Calculated properties

1. KCu₄Br₅ [I-4]: r2SCAN+rVV10 magnetic moment 0.00 μ_B/atom
2. SrMn4O5 [C2]: r2SCAN+U magnetic moment 0.50 μ_B/atom
3. BaCdCl₄ [I4₁/a]: r2SCAN+rVV10 magnetic moment 0.00 μ_B/atom
4. CeThN₃ [C2/m]: r2SCAN magnetic moment 0.00 μ_B/atom
5. KCo₂Te₂ [Cmmm]: r2SCAN magnetic moment 0.00 μ_B/atom
6. Eu₂O₂H [R3m]: PBE magnetic moment 2.80 μ_B/atom
7. TaMo2C2 [R-3m]: r2SCAN magnetic moment 0.00 μ_B/atom
8. RaAuH3 [P4/mbm]: r2SCAN magnetic moment 0.00 μ_B/atom
9. Te₁₁Cl₂ [C2]: r2SCAN+D4 magnetic moment 0.00 μ_B/atom
10. K₂CrCl₄F₂ [C2/m]: r2SCAN+U (remark: the magnetic order is undecided) magnetic moment 0.00 μ_B/atom
11. CrSiO₃ [Pnma]: r2SCAN+U magnetic moment 0.00 μ_B/atom
12. LaIr₂B₂C [I4/mmm]: r2SCAN magnetic moment 0.00 μ_B/atom
13. Eu₄Sb₂O [I4/mmm]: r2SCAN+rVV10 magnetic moment 4.00 μ_B/atom
14. Rb₂LiYP₂ [P-4m2]: r2SCAN magnetic moment 0.00 μ_B/atom
15. ZrVAs [Pnma]: PBE magnetic moment 0.00 μ_B/atom
16. Pd₅ZnSe [P4/mmm]: r2SCAN magnetic moment 0.00 μ_B/atom